Calculated properties

Compound, Symmetry, Case, Theory, Remark, Result, lab value
ordered Rb0.5K0.5AuSe0.5S0.5, Amm2, (001)-plane biaxial strain: -1%, PBEsol+SOC, -, computed E_gap 1.68 eV, -
VPt2Al, Fm-3m, in the VNi2Al lattice, r²SCAN, doubtful: two programs disagree under PBEsol, maximum local spin moment 1.796 μB, -
Ca2Ta2O7, Fd-3m, "-4.5% uniaxial strain along [111], other dimensions held", PBEsol, doubtful, static εr 71.6, "unstrained Ca2Ta2O7 (monoclinic weberite polytype): static permittivity 22.6 (ceramic, microwave frequency, corrected for porosity)"
InAlO3, R3m, -, PBEsol, -, E_form -2.35 eV per atom, -
AuSn2, R-3m, +2.25% shear strain between [11-20] and [0001], PET-OMat-S (machine-learned potential), doubtful: this method may have relaxed the cell to another structure than the given one; without LO-TO splitting, top zone-centre optical mode 96 cm^-1, -
MoIr3, Pm-3m, -, PBEsol, -, computed E_gap 0.00 eV, -
HgCdSe2, Pmc21, -, r²SCAN, -, E_form -0.50 eV per atom, -
SrAl2Te4, I422, (001)-plane biaxial strain: -1.5%, WC, -, V/N 31.5 A^3/atom, -